Calculations on the yttrium scandium indium nitride YScInN3 (Imm2) with hybrid DFT (HSE06) yield a computed band gap of 2.29 eV. Calculations on Sn substituting for In (Sn_In) in yttrium indium nitride Y2InN3 (I4/mmm) (1 in 5) with WC (remark: doubtful: it includes the strain energy of another functional's geometry) yield a substitution energy of 0.66 eV.